First-principles data

Compound & Symmetry & Theory & C44 [GPa] & C55 [GPa] & C66 [GPa] & C15 [GPa] & C25 [GPa] & C35 [GPa] \\
\hline
AuIn5Te8 & C2 & r2SCAN+rVV10 & 20.8 & 9.1 & 20.8 & 0.0 & 0.0 & 0.1 \\